{"formula": "tetragonal BaScGeF", "sg": "P4/nmm", "case": "(110)-plane biaxial strain: +2%", "xc": "GGA-PBEsol", "volume [Å³ per atom]": 25.1}
{"formula": "BaCaZnBi2", "sg": "Cmc21", "case": "+0.5% biaxial strain in the (001) plane", "xc": "HSE12", "calculated band gap [eV]": 0.57}
{"formula": "tetragonal V5TaIr2", "sg": "P-4m2", "xc": "GGA-PBEsol", "bulk modulus [GPa]": 257}
{"formula": "orthorhombic Mg4NiRh", "sg": "Cmmm", "case": "(010)-plane biaxial strain: -3%", "xc": "PET-OMat-S (machine-learned potential)", "remark": "without LO-TO splitting", "top optical phonon [cm⁻¹]": 328}
{"formula": "orthorhombic CsCaCuSe2", "sg": "Cmme", "xc": "TASK", "calculated smallest direct gap [eV]": 3.458}
{"formula": "cubic RbRaF6", "sg": "Pm-3", "case": "ε_[001] = +2%, uniaxial", "xc": "GGA-PBEsol", "density of states within about 0.2 eV of the Fermi level [states/eV per atom]": 1.397, "energy relative to the unstrained cell [meV/atom]": 0.744, "uniaxial stress, positive in tension [GPa]": 0.582}
{"formula": "Mg2LaNbO6", "sg": "I4/m", "xc": "TASK", "remark": "doubtful", "hole mass (harmonic mean over directions) [m_e]": 1.413}
{"formula": "tetragonal Co4Nb3V", "sg": "I4/mmm", "xc": "PET-OMat-S (machine-learned potential)", "transverse speed of sound in a polycrystal [km/s]": 2.520, "elastic Debye temperature [K]": 354.1}
{"formula": "tetragonal Cu2InAlS4", "sg": "I-42m", "case": "[001] axis strained by -4.5%, remaining dimensions unchanged", "xc": "HISS", "lowest optical phonon at the zone centre (negative if imaginary) [cm⁻¹]": 76.29}
{"formula": "orthorhombic Ga3AlSb4", "sg": "Amm2", "xc": "GGA-PBEsol", "highest zone-centre vibration of the computed cell [cm⁻¹]": 319.9}
{"formula": "cubic CrGe (chromium monogermanide)", "sg": "P2_13", "case": "(001)-plane biaxial strain: +0.5%", "xc": "HISS", "remark": "doubtful", "volume [Å³ per atom]": 16.9}
{"formula": "orthorhombic Cu2In", "sg": "Cmcm", "xc": "DFT-LDA", "density of states within about 0.2 eV of the Fermi level [states/eV per atom]": 0.271}